Simulation summary

La4GeSe3 (space group I4/mmm), (001) surface
functional: r²SCAN
surface formation energy: 0.63 J/m^2

monoclinic Mo2FeAgO8 (space group C2/c)
functional: r2SCAN+rVV10
formation enthalpy: -1.78 eV per atom

monoclinic PdIr7Co24Sc16 (space group C2/m)
functional: r²SCAN
mass density: 8.61 g/cm³
energy relative to competing phases: 31 meV atom⁻¹
E_coh per atom: 5.31 eV per atom
electronic density of states at the Fermi level N(E_F): 0.47 per eV per atom

orthorhombic In2IrCa (space group Cmcm)
functional: r²SCAN
net magnetic moment μ: 0.00 μ_B/atom

tetragonal Fe4YP2 (space group P4_2/mnm)
functional: r²SCAN
modulus of rigidity (G): 64 GPa
elastic modulus (E): 167 GPa

cubic Ga2V3C (space group P4_132), magnesium in an interstitial position
functional: r²SCAN
total magnetic moment of the cell with one extra Mg atom relative to the pristine cell: 0.00 μB

monoclinic Sn2CuSb3 (space group Cc)
functional: r²SCAN
mass density: 5.80 g/cm³
energy relative to competing phases: 18 meV atom⁻¹
E_coh per atom: 2.98 eV per atom
electronic density of states at the Fermi level N(E_F): 0.06 per eV per atom

(10-10) 2H delafossite AlAuO2 surface
functional: r²SCAN
surface formation energy: 1.06 J/m^2

hexagonal Al5InCa5 (space group P-6m2)
functional: r²SCAN
mass density: 2.67 g/cm³
energy relative to competing phases: 11 meV atom⁻¹
E_coh per atom: 3.17 eV per atom
electronic density of states at the Fermi level N(E_F): 0.43 per eV per atom

M'-lutetium tantalate (space group P2/c), zirconium dopant on a tantalum site
functional: the study of a defect (r2SCAN, against HSE06's band edges, with one trapped carrier's self-interaction removed)
defect formation energy E_f (E_F at midgap, most favorable chemical potentials): -0.07 eV

(331) L21 AlCrFe2 surface
functional: r²SCAN
surface formation energy: 2.44 J/m^2

monoclinic CoU2Ge2 (space group C2/m)
functional: r²SCAN
net magnetic moment μ: 0.00 μ_B/atom

orthorhombic Ni2CoTi (space group Amm2), neutral nickel vacancy, Ni-rich limit
functional: r²SCAN
formation energy: 1.94 eV

triclinic FeY11F36 (space group P1)
functional: r²SCAN
remark: the magnetic order is undecided
net magnetic moment μ: 0.10 μ_B/atom

Er4P3I (space group P63/mmc)
functional: r²SCAN
particle elongation (Gibbs–Wulff construction): 1
degree of flatness of the equilibrium particle shape: 3.13
percentage area of the main crystallographic form in the equilibrium habit: 59 %
Wulff-shape surface energy Σγ_hkl A_hkl/ΣA_hkl: 0.62 J/m^2
formation energy of a 5 nm nanoparticle: -1.517 eV per atom
Wulff shape sphericity Ψ: 0.75

monoclinic FeBi2NaO6 (space group P2_1)
functional: r2SCAN+U
volume per atom: 12.7 Å^3/atom

cubic TcTlO3 (space group Pm-3m)
functional: r²SCAN
maximum local magnetic moment: 0.88 μB
net magnetization: 0.00 T
absolute value of the spin polarization at E_F: 0.00 %
min(E_non-FM) − E_FM: -59 meV per magnetic atom

rhombohedral Ge2TeSe (space group R-3m)
functional: G0W0@r2SCAN (with r2SCAN's spin-orbit coupling added)
calculated minimum direct band gap (G0W0+SOC): 0.38 eV
lowest direct bandgap relative to the fundamental bandgap (one-shot GW with spin-orbit interaction): 0.02 eV

ZnHf4N3 (space group P63/mmc), dilute F solute
functional: r²SCAN
ΔH_sol(F on N site): -2.37 eV
ΔH_sol(F on N site) at saturation: 2.62 eV
volume change per F atom substituting for N: 4.3 Å3

PtGe (space group P63/mmc)
functional: r²SCAN
mass density: 12.98 g/cm³
energy relative to competing phases: 33 meV atom⁻¹
E_coh per atom: 5.22 eV per atom
electronic density of states at the Fermi level N(E_F): 0.41 per eV per atom

Ag2InGaTe4 (space group I-4)
functional: HSE06+D3
volume per atom: 30.8 Å^3/atom

orthorhombic MoHf4Ca23O32 (space group Cmmm)
functional: r²SCAN
mass density: 4.35 g/cm³
energy relative to competing phases: 57 meV atom⁻¹
E_coh per atom: 6.09 eV per atom

orthorhombic SnZrO4 (space group Cmmm)
functional: an optimally tuned hybrid (PBE-based, with a spin-orbit correction)
calculated E_g^dir − E_g (optimally tuned hybrid): 0.00 eV

monoclinic GaCu15Ba16O24 (space group Cm)
functional: r²SCAN
K_0: 49 GPa

(001) monoclinic Mo2Hg3O9 surface (space group P2_1/m)
functional: band alignment (HSE06, as a correction to r2SCAN)
remark: from the mean of two unlike faces
HSE06 conduction band offset relative to cubic SiC: 0.92 eV
HSE06 valence band offset (hole barrier) from cubic SiC: 0.53 eV
minimum band offset relative to cubic SiC at the most stable surface (HSE06): 0.53 eV

PbSnTe2 (space group P4/mmm), (100) surface
functional: r2SCAN+rVV10
surface formation energy: 0.43 J/m^2

(110) lacunar spinel Nb4GaS8 surface, slab: large
functional: RPBE
E_ad of H using RPBE: 0.08 eV

trigonal Hg3GeO2F6 (space group P-3m1)
functional: HSE06+D3
calculated energy band gap: 3.50 eV

(110) half-Heusler SnCoNb surface
functional: r2SCAN+rVV10
semi-local DFT electron affinity (EA): 3.68 eV
ionisation energy I at the semilocal level: 4.85 eV

Fe7Os (space group Im-3m), (111) surface
functional: r²SCAN
surface formation energy: 2.83 J/m^2

triclinic Cd7Mg8CaO16 (space group P-1)
functional: r2SCANh
volume per atom: 11.1 Å^3/atom

(31-1) monoclinic Zr3Ba2S8 surface (space group C2/m)
functional: r²SCAN
surface formation energy: 0.37 J/m^2